We ran r2SCAN meta-GGA on a (101) slab of Mn1 Si2 (I4/mcm, no. 140) (3.6 Å film) (remark: doubtful) and found that its mean density of states in a window of roughly ±0.2 eV centred on EF is 0.725 states/eV per atom.
We ran r2SCAN meta-GGA on a (112̄0) slab of Al1 Hf1 (about 8 Å thick, with Mg for the outermost Al) (remark: doubtful) and found that its mean density of states in a window of roughly ±0.2 eV centred on EF is 0.872 states/eV per atom.
We ran DFT (PBEsol) on a (110) slab of ordered Hf₀.₂₅Ti₀.₇₅ (P4/mmm, no. 123) (10.6 Å film) and found that its mean density of states in a window of roughly ±0.2 eV centred on EF is 1.944 states/eV per atom.
We ran DFT-LDA on a sheet of HfSbCl (P3m1) (1 layer) and found that its mean density of states in a window of roughly ±0.2 eV centred on EF is 0.541 states/eV per atom.
When the (11-20) surface of CoPd (P-6m2) (5.3 Å film) is calculated with DFT (PBEsol), the mean density of states in a window of roughly ±0.2 eV centred on EF is 1.397 states/eV per atom, the spin polarization near the Fermi level is -78.39 % and the highest spin magnetic moment among all atomic sites is 2.024 Bohr magnetons.
We ran DFT (PBEsol) on a (0001) slab of Co (about 8 Å thick, with Fe for the outermost Co) and found that its mean density of states in a window of roughly ±0.2 eV centred on EF is 1.259 states/eV per atom, its spin polarization near the Fermi level is -50.62 % and its highest spin magnetic moment among all atomic sites is 2.387 Bohr magnetons.
We ran DFT (PBEsol) on a (001) slab of MoPt2-type VNi₂ (3.8 Å film) and found that its mean density of states in a window of roughly ±0.2 eV centred on EF is 2.038 states/eV per atom.
We ran r2SCAN+rVV10 on a (101̄1) slab of In (about 12 Å thick, with Sb for the outermost In) and found that its mean density of states in a window of roughly ±0.2 eV centred on EF is 0.444 states/eV per atom.
When a (001) film of AgCu (about 9 Å thick, with Ir for the outermost Ag) is calculated with r2SCAN meta-GGA (remark: doubtful: the average over energy may be far from the value at the Fermi level itself, and can even change the other way), the mean density of states in a window of roughly ±0.2 eV centred on EF is 0.603 states/eV per atom.
We ran optB88-vdW on a (100) film of NaGa4 (about 8 Å thick, with Al for the outermost Ga) (remark: doubtful) and found that its mean density of states in a window of roughly ±0.2 eV centred on EF is 0.411 states/eV per atom.
We ran RPBE on a (010) slab of O4 Ti1 V1 (Cmmm, no. 65) (9.8 Å film) and found that its mean density of states in a window of roughly ±0.2 eV centred on EF is 0.332 states/eV per atom, its spin polarization near the Fermi level is 99.95 % and its highest spin magnetic moment among all atomic sites is 1.337 Bohr magnetons.
We ran DFT (PBEsol) on Ge1 Pd4 Pt2 Si2 (Amm2, no. 38) and found that its mean density of states in a window of roughly ±0.2 eV centred on EF is 0.214 states/eV per atom.
We ran DFT (PBE) on a (010) slab of Al2 Ba3 Si2 (Immm, no. 71) (12.8 Å film) and found that its mean density of states in a window of roughly ±0.2 eV centred on EF is 0.670 states/eV per atom.
We ran DFT-LDA on a (110) slab of Hg1 Sn1 Ti2 (Pmmm, no. 47) (9.7 Å film) and found that its mean density of states in a window of roughly ±0.2 eV centred on EF is 1.034 states/eV per atom.
When a (001) slab of orthorhombic Co₂P (9.8 Å film) is calculated with DFT (PBE), the mean density of states in a window of roughly ±0.2 eV centred on EF is 1.256 states/eV per atom.
When tetragonal CsO2 (I4/mmm) is calculated with r2SCAN meta-GGA, the mean density of states in a window of roughly ±0.2 eV centred on EF is 2.250 states/eV per atom and the average Fermi velocity is 0.830 10⁵ m/s.